Computed values

At the r²SCAN+rVV10 level, the etch step (*Si)2(*SiF)SiF + HF(g) → (*Si)2SiF2 + *SiHF (HF breaking the Si-Si dimer bond; biaxially strained by +2%) on Si(100)(2×1) with two F atoms per dimer (one on each Si) (cell area 1.23 nm²) shows a Si-F distance at the transition state (a bond that the reaction forms) of 1.96 Å, a Si-H distance at the transition state (a bond that the reaction forms) of 2.12 Å, a fluorine–hydrogen separation in the transition state for the bond that breaks of 1.00 Å, a TS bond distance of the Si–Si bond cleaved in the reaction of 3.00 Å and a lower bound on the imaginary frequency of the transition state of 384 cm^-1. At the DD-PBE0 on HSE06 geometries level, an O self-interstitial in monoclinic InGaZnO4 (space group P2/m, No. 10) (Ga and Zn ordered in rows, charge +1, spin 1/2, about Cs symmetry, nucleus: In with 6 O at 2.16 to 2.24 Å, 4.64 Å from the atom with the most spin) (remark: the state is in doubt) shows a NQCC of ¹¹⁵In of 189 MHz and a Voronoi spin population of the atom of -0.001 electrons. According to transition-state theory on optB88-vdW//r²SCAN+rVV10, the reaction WF6 → WF5* + F* at a full inhibitor layer of (dimethylamino)trimethylsilane (bound by SiMe3(NMe2) + H* → SiC3H9* + C2H7N; 2.8 per nm²) on amorphous SiO2 surface with an OH density of 4.1 nm⁻² (1.45 nm² supercell, gas pressure 10 Pa) (remark: not checked against measurements; from a constrained structure, not a true saddle; includes a rearrangement of the surface; one patch of a glass that a learned potential made; the slab has a lower form; with estimated vibrations) has a log10[k(400 °C)/s⁻¹] for the adsorbed precursor state reacting of 3.4. According to r²SCAN+rVV10, the reaction Hf(MeCp)2Me(OMe) → C14H19HfO* + H* (by C-H scission; Hf(MeCp)2Me(OMe) = methoxo(methyl)bis(methylcyclopentadienyl)hafnium) at a full inhibitor layer of butanal (bound by butanal → C4H7O* + ½ H2; 3.8 per nm²) on Ru(0001) (clean surface) (surface cell area 1.57 nm²) (remark: the inhibitors move aside, over an unknown barrier) has a Bader charge of the reacting Ru atom at the transition state of 0.12 e, a Bader charge of the reacting C atom at the transition state of -0.13 e and a Bader charge of the reacting H atom at the transition state of -0.14 e.